DFT results

| Crystal | Symmetry | Theory | Atomic volume [A^3/atom] |
|---|---|---|---|
| ordered Li₂BaCd₂Si₁.₅Ge₀.₅ | #8 | GGA-PBEsol | 21.6 |